First-principles data

Crystal & Case & Functional & Remark & Energy change on reactant adsorption (adsorbed minus separated) [eV] & E(separated products) − E(separated reactants) at the best site found [eV] \\
\hline
α-cristobalite SiO2(101) with 4.9 single silanols per nm² & reaction Ge-O-H* + ZnEt2 → Ge-O-ZnEt* + C2H6 (next cycle's ligand exchange; following O-H* + GeCl4 → O-GeCl3* + HCl and then O-GeCl3* + H2O → O-GeCl2(OH)* + HCl and then O-GeCl2(OH)* + H2O → O-GeCl(OH)2* + HCl and then O-GeCl(OH)2* + H2O → O-Ge(OH)3* + HCl; the grafted Ge is bonded to one O of the surface), 1.63 nm² cell & rev-vdW-DF2//r²SCAN+rVV10 & not checked against measurements & -0.62 & -1.37 \\